Simulation summary

Formula & Space group & Case & Method & Result \\
\hline
PtSeTe & #164 & -2.25% strain along the [1-100] axis, no transverse cell relaxation & HSE06+D3(BJ) & lowest zone-center optical phonon frequency (negative if imaginary) 52.61 cm-1 \\
Zr4GaN3 & #221 & - & MACE-MPA-0 (machine-learned potential) & lowest zone-center optical phonon frequency (negative if imaginary) 78.73 cm-1 \\
InAl3P2As2 & #160 & (0001) biaxial strain, ε_∥ = +2%, ε_⊥ = 0 & r²SCAN & lowest zone-center optical phonon frequency (negative if imaginary) 56.38 cm-1; mean high-frequency relative permittivity 8.484; directionally averaged long-wavelength refractive index 2.913 \\
hR24-WB3 & R-3m & - & HISS+SOC & lowest zone-center optical phonon frequency (negative if imaginary) 205.2 cm-1 \\